Calculated properties

## amorphous InGaZnO4 of low density (5.53 g/cm³), O atom (bonded to 3 In and 1 Ga; 3.59 Å from the defect) at an O vacancy holding two H (charge +2; as one H on metal and a hydroxyl; the missing O was bonded to 3 In and 1 Ga; nearest metals Ga at 1.9 Å, In at 2.3 Å, In at 2.4 Å, In at 2.6 Å and In at 3.5 Å)
LAK on r2SCAN geometries results
remark: such values missed their lab check; a learned potential made the glass; includes a lasting rearrangement of the glass
¹⁷O C_Q: -2.19 MHz